When V₂C (divanadium carbide) in Fd-3m is calculated with PBEsol, the formation energy is -0.4 eV per atom. In the lab, V2C (phase not stated) shows a formation enthalpy of -35.4 kcal/mol, or -0.512 eV/atom (298 K).